Simulation summary

Q: What does DFT (PBE) give for Ga7As3PSb3 (P1)?
A: The bulk modulus B$_0$ is 52 GPa.